Computed values

Q: What does optB88-vdW//rev-vdW-DF2 give for cyclo-CCCHCHCHCH adsorbed on Mo(110) (remark: the same calculation in rev-vdW-DF2 missed its lab check)?
A: The formation energy (reference species: CH4(g), H2(g)) is 5.02 eV.

Task: estimate the r2SCAN+rVV10//rev-vdW-DF2 result for Ru(cyclo[C(CHCH3)CHCHCHCH])(EtCp) adsorbed on Ru(10-11) (remark: the same calculation in rev-vdW-DF2 missed its lab check).
Answer: ΔE_f (vs. Ru(s), CH4(g), H2(g)) 11.37 eV

Task: estimate the HSE06 (relaxed in HSE06) result for the F dopant at the O site of amorphous In-Zn-O with cation ratio In:Zn = 1:1 (oxygen position formerly bound to zinc at 1.92, 1.96 and 2.04 Å and indium at 2.21 Å, Fermi level at the bottom of the conduction band, relative to half a molecule each of F2 and O2) (remark: a learned potential made the glass; not checked against measurements; one site in one model; includes a lasting rearrangement of the glass).
Answer: charged-state formation energy (q = +1) -1.77 eV

Q: What does RPBE//rev-vdW-DF2 give for Ti(CH3)Cp adsorbed on Si-terminated C54-TiSi2(111) (remark: the same calculation in rev-vdW-DF2 missed its lab check)?
A: The ΔE_f (vs. Ti(s), CH4(g), H2(g)) is 6.35 eV.

Task: estimate the HSE06 (relaxed in HSE06) result for the O-site N dopant in a-InGaZnO4 (3 K/ps quench) (E_F at CBM, vs. ½N2 and ½O2, original O-site coordination: 1 Zn (1.97 Å) + 3 In (2.10, 2.27, 2.45 Å)) (remark: a learned potential made the glass; not checked against measurements, and a related check on crystals missed; one site in one model).
Answer: charged-state formation energy (q = +1) 5.50 eV, charged-state formation energy (q = 0) 4.60 eV and charged-state formation energy (q = -1) 3.84 eV

Q: What does RPBE//rev-vdW-DF2 give for atomic C adsorbed on Rh(211) precovered with 19.7 O per nm² (1.07 nm² cell) (remark: the same calculation in rev-vdW-DF2 missed its lab check on clean surfaces; the surface itself rearranges; the layer rearranges into a higher form than its reference, and a lower one may exist; an adsorbed state may be short-lived; may include a further rebuilding of the surface)?
A: The formation energy (reference species: CH4(g), H2(g)) is 2.78 eV and the ΔΔE_ads vs. clean surface (positive = weaker binding) is 1.44 eV.

Task: estimate the RPBE//rev-vdW-DF2 result for CH2 adsorbed on tetragonal MoSi2(110) with mixed Mo/Si termination (remark: the same calculation in rev-vdW-DF2 missed its lab check).
Answer: formation energy (reference species: CH4(g), H2(g)) 1.05 eV

Q: What does DD-PBE0 give for incorporated water (one molecule, as H2O or two hydroxyls) in amorphous In-Ga-Zn-O with [In]:[Ga]:[Zn] = 1:2:1 (at a site beside a void where it rests at charge 0 as two hydroxyls, with O bonded to Zn at 2.02 Å, Ga at 2.05 Å, Ga at 2.05 Å, and O bonded to Zn at 2.03 Å, In at 2.12 Å, Fermi level at the conduction band minimum, against water vapour) (remark: a learned potential made the glass; not checked against measurements, and a related check on crystals missed; without dispersion; one site in one model)?
A: The charged-state formation energy (q = 0) is -1.02 eV.

Q: What does HISS give for the F dopant at the O site of amorphous Ga-Zn-O with cation ratio Ga:Zn = 1:5 (replacing O that was bonded to Zn at 1.89, 1.94, 1.96 and 2.19 Å, Fermi energy at the conduction band edge, with respect to ½F2 and ½O2) (remark: a learned potential made the glass; not checked against measurements; one site in one model; the ion has left its site, so it's more like an interstitial near a neutral vacancy)?
A: The charged-state formation energy (q = -1) is -0.78 eV.

Q: What does r2SCAN+rVV10//rev-vdW-DF2 give for adsorbed AlH2(N(CH3)3) on IrAl(110) with Al/Ir termination (remark: the same calculation in rev-vdW-DF2 missed its lab check; a bond is so stretched that an adsorbate may be little more than its pieces; some starts fell apart, so it may be short-lived)?
A: The formation energy (reference phases: Al(s), CH4(g), NH3(g), H2(g)) is -0.68 eV.

Q: What does RPBE//rev-vdW-DF2 give for Sc(cyclo[CCHCHCHCH])(Me-amd)Cp adsorbed on Al/Sc-terminated Al3Sc(111) (Me-amd: N,N'-dimethylacetamidinate) (remark: the same calculation in rev-vdW-DF2 missed its lab check)?
A: The formation energy (reference phases: Sc(s), CH4(g), NH3(g), H2(g)) is 15.39 eV.

Q: What does HSE06 (relaxed in HSE06) give for (O2)_i in amorphous In–Ga–Zn–O (In:Ga:Zn = 1:3:6) (at the edge of a void, where it stays an S = 1 O2 molecule at net charge 0, neither O attached to a metal, electron chemical potential at the CBM, O2 gas reservoir) (remark: a learned potential made the glass; not checked against measurements, and a related check on crystals missed; without dispersion; one site in one model; includes a lasting rearrangement of the glass)?
A: The charged-state formation energy (q = -2) is -1.43 eV.

Task: estimate the rev-vdW-DF2 result for the IrO(CH2CHCH2)/Ir(111) adsorption system (remark: this method missed its lab check).
Answer: formation energy (reference phases: Ir(s), CH4(g), H2O(g), H2(g)) 3.50 eV

Q: What does HISS give for hydrogen interstitial near the interface of nitrided SiO2 on polar 4H-SiC surfaces (3.5 Å into the amorphous SiO2 from interface 1, the Si face, (0001), of 4H-SiC against nitrided SiO2, bonded to 1 O at charge +1, bonded to 1 Si at charge -1, Fermi level at the VBM of 4H-SiC, against H2 molecules) (remark: one site in one model; its depth differs with its charge; not checked against measurements)?
A: The ΔH_f (q = +1) is -1.02 eV.

Task: estimate the optB88-vdW//rev-vdW-DF2 result for Pt(MeCp)(CH3) adsorbed on Pt(111) (remark: the same calculation in rev-vdW-DF2 missed its lab check).
Answer: ΔE_f (vs. Pt(s), CH4(g), H2(g)) 5.63 eV

Q: What does r2SCAN+rVV10//rev-vdW-DF2 give for atomic Ni adsorbed on Ni-terminated δ-Ni2Si(100) (axes b < a < c) (remark: the same calculation in rev-vdW-DF2 missed its lab check)?
A: The formation energy relative to Ni(s) is 0.20 eV.